First-principles data

Formula, System, Method, Remark, Result
"initially clean, unterminated 4H-SiC(11-20) after adsorbing 1.9 nm⁻² of F", "reaction HF(g) → F(surface) + 1/2 H2(g), 1.07 nm² supercell", rev-vdW-DF2//r2SCAN+rVV10, r2SCAN+rVV10 missed its lab check on metals, mean energy of reaction for building up this coverage from zero -1.69 eV
H-terminated Ge(111) (one H per top Ge) with 2.4 O per nm² adsorbed, "reaction 1/2 O2(g) → O(surface), 1.25 nm² supercell", HSE06//r2SCAN+rVV10, r2SCAN+rVV10 missed its lab check on metals, mean energy of reaction for building up this coverage from zero -2.50 eV; mean reaction energy between 1.6 nm⁻² and this coverage -2.54 eV
"GaN(0001), with NH2 on three in four of the top Ga atoms and NH3 on the rest, after replacing 8.6 NH2 per nm² by Cl", "reaction NH2(surface) + 1/2 Cl2(g) → Cl(surface) + 1/2 N2(g) + H2(g), 1.05 nm² cell", HSE06//r2SCAN+rVV10, not checked against measurements; the polar slab has an unscreened field, mean energy of reaction for building up this coverage from zero -0.69 eV